Within r2SCAN+U, monoclinic BaFeMo2O8 [No. 12] is found to have an electron density of states mass of 1.5 m_e, an effective density of conduction states at 300 K of 4.7e+19 per cm³, a distance to the next conduction band of its spin of 0.02 eV, a distance to the conduction bottom of the other spin of 0.37 eV, a hole mass of 28 m_e and a hole density of states mass of 11 m_e. Within r2SCAN+rVV10, NaSr2SbO [P4/mmm] is found to have an electron density of states mass of 0.22 m_e, an effective density of conduction states at 300 K of 2.6e+18 per cm³, a distance to the next conduction band of 1.39 eV, a hole mass of 0.20 m_e, a hole density of states mass of 0.32 m_e and an effective density of valence states at 300 K of 4.5e+18 per cm³. Within r2SCAN+rVV10, triclinic C9H10N4S2 [No. 2] is found to have an electron density of states mass of 4.7 m_e, an effective density of conduction states at 300 K of 2.5e+20 per cm³, a distance to the next conduction band of 0.06 eV, a hole mass of 4.2 m_e, a hole density of states mass of 4.9 m_e and an effective density of valence states at 300 K of 2.7e+20 per cm³. rhombohedral K3TaPoSe3 [No. 160] was studied in r2SCAN+rVV10, where its electron density of states mass equals 2.5 m_e, its effective density of conduction states at 300 K equals 1e+20 per cm³, its distance to the next conduction band equals 0.00 eV, its hole mass equals 1.5 m_e, its hole density of states mass equals 3.1 m_e and its effective density of valence states at 300 K equals 1.3e+20 per cm³. monoclinic RbAgTc2O8 [No. 12] was studied in r2SCAN, where its electron density of states mass equals 6.1 m_e, its effective density of conduction states at 300 K equals 3.8e+20 per cm³, its distance to the next conduction band equals 0.13 eV, its hole mass equals 6.4 m_e, its hole density of states mass equals 11 m_e and its effective density of valence states at 300 K equals 9.5e+20 per cm³. trigonal BiMgF6 [No. 163] was studied in r2SCAN, where its electron density of states mass equals 1.7 m_e, its effective density of conduction states at 300 K equals 5.6e+19 per cm³, its hole mass equals 12 m_e, its hole density of states mass equals 20 m_e, its effective density of valence states at 300 K equals 2.2e+21 per cm³ and its distance to the next valence band of its spin equals 2.09 eV. LiLaOSe [P4/nmm] was studied in r2SCAN, where its electron density of states mass equals 0.67 m_e, its effective density of conduction states at 300 K equals 1.4e+19 per cm³, its distance to the next conduction band equals 0.15 eV, its hole mass equals 0.88 m_e, its hole density of states mass equals 2.4 m_e and its effective density of valence states at 300 K equals 9.3e+19 per cm³. Within r2SCAN+U+rVV10, tetragonal Fr2WOCl5 [No. 107] is found to have an electron density of states mass of 7.0 m_e, an effective density of conduction states at 300 K of 4.7e+20 per cm³, a distance to the next conduction band of its spin of 0.00 eV, a hole mass of 8.4 m_e, a hole density of states mass of 5.7 m_e and an effective density of valence states at 300 K of 3.4e+20 per cm³. Within r2SCAN+U, triclinic V6O7F5 [No. 1] is found to have an electron density of states mass of 3.9 m_e, an effective density of conduction states at 300 K of 1.9e+20 per cm³, a distance to the next conduction band of its spin of 0.08 eV, a distance to the conduction bottom of the other spin of 1.37 eV, a hole mass of 5.2 m_e and a hole density of states mass of 4.8 m_e. rhombohedral SrB2TeO6 [No. 148] was studied in r2SCAN, where its electron density of states mass equals 2.2 m_e, its effective density of conduction states at 300 K equals 8.4e+19 per cm³, its distance to the next conduction band equals 0.94 eV, its hole mass equals 4.1 m_e, its hole density of states mass equals 9.4 m_e and its effective density of valence states at 300 K equals 7.3e+20 per cm³. rhombohedral CeZnPN [No. 166] was studied in r2SCAN, where its electron density of states mass equals 4.0 m_e, its effective density of conduction states at 300 K equals 2e+20 per cm³, its distance to the next conduction band equals 0.14 eV, its hole mass equals 0.90 m_e, its hole density of states mass equals 2.2 m_e and its effective density of valence states at 300 K equals 8e+19 per cm³. Within r2SCAN+U, monoclinic Na2PbUCl8 [No. 10] is found to have an electron density of states mass of 17 m_e, an effective density of conduction states at 300 K of 1.7e+21 per cm³, a distance to the next conduction band of its spin of 0.47 eV, a distance to the conduction bottom of the other spin of 1.06 eV, a hole mass of 0.94 m_e and a hole density of states mass of 2.6 m_e. Within r2SCAN, orthorhombic Y2GeNbN5 [No. 36] is found to have an electron density of states mass of 0.60 m_e, an effective density of conduction states at 300 K of 1.2e+19 per cm³, a distance to the next conduction band of 0.83 eV, a hole mass of 0.89 m_e, a hole density of states mass of 0.94 m_e and an effective density of valence states at 300 K of 2.3e+19 per cm³. K3(O2)2Cl [Immm] was studied in r2SCAN, where its electron density of states mass equals 8.5 m_e, its effective density of conduction states at 300 K equals 6.2e+20 per cm³, its distance to the next conduction band of its spin equals 0.00 eV, its distance to the conduction bottom of the other spin equals 3.35 eV, its hole mass equals 7.3 m_e and its hole density of states mass equals 4.7 m_e. Within r2SCAN+rVV10, rhombohedral CsKIn2I8 [No. 148] is found to have an electron density of states mass of 0.65 m_e, an effective density of conduction states at 300 K of 1.3e+19 per cm³, a distance to the next conduction band of 0.26 eV, a hole mass of 3.7 m_e, a hole density of states mass of 6.6 m_e and an effective density of valence states at 300 K of 4.2e+20 per cm³. triclinic V4O7F5 [No. 1] was studied in r2SCAN+U, where its electron density of states mass equals 7.9 m_e, its effective density of conduction states at 300 K equals 5.6e+20 per cm³, its distance to the next conduction band of its spin equals 0.51 eV, its hole mass equals 49 m_e, its hole density of states mass equals 20 m_e and its effective density of valence states at 300 K equals 2.3e+21 per cm³. triclinic BaAgW2O8 [No. 2] was studied in r2SCAN, where its electron density of states mass equals 6.3 m_e, its effective density of conduction states at 300 K equals 4e+20 per cm³, its distance to the next conduction band of its spin equals 2.59 eV, its hole mass equals 0.79 m_e, its hole density of states mass equals 2.5 m_e and its effective density of valence states at 300 K equals 9.7e+19 per cm³. orthorhombic CuPtO2 [No. 53] was studied in r2SCAN, where its electron density of states mass equals 4.8 m_e, its effective density of conduction states at 300 K equals 2.6e+20 per cm³, its distance to the next conduction band of its spin equals 0.00 eV, its hole mass equals 1.9 m_e, its hole density of states mass equals 3.0 m_e and its effective density of valence states at 300 K equals 1.3e+20 per cm³. monoclinic Zn2HfO4 [No. 12] was studied in r2SCAN, where its electron density of states mass equals 0.37 m_e, its effective density of conduction states at 300 K equals 5.6e+18 per cm³, its distance to the next conduction band equals 1.52 eV, its hole mass equals 1.6 m_e, its hole density of states mass equals 1.5 m_e and its effective density of valence states at 300 K equals 4.7e+19 per cm³. Ni3(SeO3)3·H2O [P-1] was studied in r2SCAN+U, where its electron density of states mass equals 13 m_e, its effective density of conduction states at 300 K equals 1.2e+21 per cm³, its distance to the next conduction band of its spin equals 0.00 eV, its hole mass equals 25 m_e, its hole density of states mass equals 11 m_e and its effective density of valence states at 300 K equals 9.3e+20 per cm³. cubic Mn3FeS4 [No. 215] was studied in r2SCAN, where its electron density of states mass equals 0.94 m_e, its effective density of conduction states at 300 K equals 2.3e+19 per cm³, its distance to the next conduction band of its spin equals 0.25 eV, its distance to the conduction bottom of the other spin equals 0.83 eV, its hole mass equals 3.7 m_e and its hole density of states mass equals 3.4 m_e. Within r2SCAN, tetragonal Cs2ReClF5 [No. 107] is found to have an electron density of states mass of 31 m_e, an effective density of conduction states at 300 K of 4.4e+21 per cm³, a distance to the next conduction band of its spin of 0.00 eV, a hole density of states mass of 22 m_e, an effective density of valence states at 300 K of 2.6e+21 per cm³ and a distance to the next valence band of its spin of 0.09 eV. LaZrF7 [P21] was studied in r2SCAN, where its electron density of states mass equals 8.4 m_e, its effective density of conduction states at 300 K equals 6.1e+20 per cm³, its distance to the next conduction band equals 0.00 eV, its hole mass equals 22 m_e, its hole density of states mass equals 16 m_e and its effective density of valence states at 300 K equals 1.6e+21 per cm³. Within r2SCAN+rVV10, CsLi2TlCl6 [Cm] is found to have an electron density of states mass of 0.70 m_e, an effective density of conduction states at 300 K of 1.5e+19 per cm³, a distance to the next conduction band of 3.77 eV, a hole mass of 3.0 m_e, a hole density of states mass of 3.5 m_e and an effective density of valence states at 300 K of 1.6e+20 per cm³.